Calculated properties

formula & space group & system & method & remark & result \\
\hline
IrLaP(110) slab & I4$_{1}$md & 7.3 Å thick & optB88-vdW & doubtful: it includes the strain energy of another functional's geometry & E$_{surf}$ 1.3 J m-2 \\
CNb$_{2}$O$_{2}$Se & P2$_{1}$ & neutral Nb vacancy (next to 2 C and 2 O), 24-atom supercell, referenced to the pure elements & PBE & doubtful: it includes the strain energy of another functional's geometry & formation energy 3.7 eV \\
AlAs$_{3}$Ga$_{2}$(010) slab & Imm2 & 12.2 Å thick & HSE06@PBE & - & electron affinity (EA) 3.9 eV \\
ordered NbAs$_{0.5}$P$_{0.5}$(010) slab & Imm2 & 8.5 Å thick & RPBE & doubtful: it includes the strain energy of another functional's geometry & E$_{surf}$ 2.3 J m-2 \\